[rev-vdW-DF2] Al(CH3)3* → Al(CH3)2* + CH3* step on acac-precovered Rh(111) (1.3 acac nm⁻²), 1.57 nm² cell, acac: acetylacetonate (remark: this method missed its lab check on clean surfaces' barriers; the clean surface's cell may differ in width; the top lies below the separated reactants or products): transition-state destabilization relative to the clean surface, both energies referenced to the gas (positive = less stable) = 0.04 eV
[rev-vdW-DF2] reaction Ir(acac)3* + O* → Ir(CH3C(O)CC(CH3)O)(acac)2* + OH* on Ir(211) precovered with 5.5 O per nm², 1.82 nm² cell, acac: acetylacetonate (remark: this method missed its lab check on clean surfaces' barriers; the layer rearranges into a higher form than its reference, and a lower one may exist; the search may have missed a lower arrangement of the layer; the clean surface's cell may differ in width): transition-state destabilization relative to the clean surface, both energies referenced to the gas (positive = less stable) = 1.94 eV
[r2SCAN+rVV10//rev-vdW-DF2] CH3OH* → CH3* + OH* step on acac-precovered Mo(321) (1.8 acac nm⁻²), 1.67 nm² cell, acac: acetylacetonate (remark: the same calculation in rev-vdW-DF2 missed its lab check on clean surfaces' barriers; the layer has a lower arrangement that the search missed; the program warned about an electronic state; the clean surface's cell may differ in width): transition-state destabilization relative to the clean surface, both energies referenced to the gas (positive = less stable) = 0.01 eV
[optB88-vdW//rev-vdW-DF2] elementary step H2O* ⟶ OH* + H* on a Ru(0001) surface precovered with hexafluoroacetylacetonate at 1.3 nm⁻², 1.59 nm² cell, hfac: hexafluoroacetylacetonate (remark: the same calculation in rev-vdW-DF2 missed its lab check on clean surfaces' barriers; the barrier may be too high, as the path starts above the reactants' lowest state; the clean surface's cell may differ in width): transition-state destabilization relative to the clean surface, both energies referenced to the gas (positive = less stable) = -0.04 eV
[optB88-vdW//rev-vdW-DF2] TaBr* dissociation to Ta* + Br* on Si-terminated TaSi2(10-12) at a preadsorbed Cl density of 3.9 nm⁻², slab area 1.53 × 10⁻¹⁴ cm² per cell (remark: the same calculation in rev-vdW-DF2 missed its lab check on clean surfaces' barriers; only an estimate, as no saddle converged): transition-state destabilization relative to the clean surface, both energies referenced to the gas (positive = less stable) = 0.48 eV
[rev-vdW-DF2] elementary step W(CH3)6* → W(CH2)(CH3)5* + H* on the Si termination of tetragonal WSi2(112) at 4.8 nm⁻² I precoverage, slab area 1.24 × 10⁻¹⁴ cm² per cell (remark: this method missed its lab check on clean surfaces' barriers; the surface itself rearranges; the layer rearranges into a higher form than its reference, and a lower one may exist; a lower path, on which other bonds change too, may exist; only an estimate, as no saddle converged; the clean surface's value is doubtful): transition-state destabilization relative to the clean surface, both energies referenced to the gas (positive = less stable) = 2.15 eV
[RPBE//rev-vdW-DF2] the reaction SiH3Cl* → SiH2Cl* + H* on Co/Si-terminated CoSi(100) precovered with 1.3 iPr-amd per nm², 1.56 nm² cell, iPr-amd: N,N'-diisopropylacetamidinate (remark: the clean surface's value is doubtful; the clean surface's cell may differ in width): transition-state destabilization relative to the clean surface, both energies referenced to the gas (positive = less stable) = 0.31 eV
[optB88-vdW//rev-vdW-DF2] conversion of adsorbed Cu(acac)2 into adsorbed Cu(acac) plus adsorbed acac on Al-terminated θ-CuAl2(001) covered beforehand with 1.6 CH3CH(CH2)CH3 per nm², 1.83 nm² cell, acac: acetylacetonate (remark: the same calculation in rev-vdW-DF2 missed its lab check on clean surfaces' barriers; the surface itself rearranges; counts from the reactant's rearranged layer; the clean surface's value is doubtful; it binds differently on the clean surface): transition-state destabilization relative to the clean surface, both energies referenced to the gas (positive = less stable) = -0.85 eV
[r2SCAN+rVV10//rev-vdW-DF2] the reaction SiI3OCH3* → SiI2OCH3* + I* on Si-terminated NbSi2(10-12) precovered with 11.7 O per nm², 1.53 nm² cell (remark: the same calculation in rev-vdW-DF2 missed its lab check on clean surfaces' barriers; the layer has a lower arrangement that the search missed; the surface itself rearranges; the layer rearranges into a higher form than its reference, and a lower one may exist; may include a further rebuilding of the surface; it binds differently on the clean surface): transition-state destabilization relative to the clean surface, both energies referenced to the gas (positive = less stable) = 0.58 eV
[rev-vdW-DF2] reaction Ti(N(CH3)2)2Cl2* → Ti(N(CH3)2)2Cl* + Cl* on Al-terminated γ-TiAl(110) precovered with 7.3 Cl per nm², slab area 1.37 × 10⁻¹⁴ cm² per cell (remark: this method missed its lab check on clean surfaces' barriers; the layer has a lower arrangement that the search missed; the saddle has no imaginary mode on a rigid slab; the surface itself rearranges; counts from the reactant's rearranged layer; the top may be too high, as its layer is in a higher form than the reactant's; the search may have missed a lower arrangement of the layer; may include a further rebuilding of the surface; the layer is metastable; it binds differently on the clean surface): transition-state destabilization relative to the clean surface, both energies referenced to the gas (positive = less stable) = 1.45 eV
[RPBE//rev-vdW-DF2] reaction NiCp(NO)* → Ni(cyclo[CCHCHCHCH])(NO)* + H* on Ni-terminated δ-Ni2Si(100) (axes b < a < c) precovered with 5.7 CH3 per nm², slab area 1.05 × 10⁻¹⁴ cm² per cell (remark: the layer rearranges into a higher form than its reference, and a lower one may exist; it binds differently on the clean surface): transition-state destabilization relative to the clean surface, both energies referenced to the gas (positive = less stable) = 1.70 eV
[r2SCAN+rVV10//rev-vdW-DF2] the reaction SiH3Cl* → SiH2Cl* + H* on Si-terminated NiSi2(111) precovered with 15.6 Ni per nm², 1.15 nm² cell (remark: the same calculation in rev-vdW-DF2 missed its lab check on clean surfaces' barriers; it binds differently on the clean surface): transition-state destabilization relative to the clean surface, both energies referenced to the gas (positive = less stable) = -2.30 eV